Simulation summary

When SiH₃SiH₂SiH₂ on the Si-terminated (111) surface of NiSi₂ is calculated with optB88-vdW//rev-vdW-DF2 (remark: the same calculation in rev-vdW-DF2 missed its lab check; some starts fell apart, so it may be short-lived), the formation energy (against SiH4(g) and H2(g)) is -0.84 eV.
When SiH2Cl adsorbed on Si-terminated CoSi2(111) precovered with 6.3 CH2CHCH2 per nm² (1.12 nm² cell) is calculated with optB88-vdW//rev-vdW-DF2 (remark: the same calculation in rev-vdW-DF2 missed its lab check on clean surfaces; the surface itself rearranges; the layer rearranges into a higher form than its reference, and a lower one may exist; the search may have missed a lower arrangement of the layer), the formation energy (against SiH4(g), HCl(g) and H2(g)) is -0.51 eV and the change in adsorption energy from the clean surface (positive if weaker) is 1.21 eV.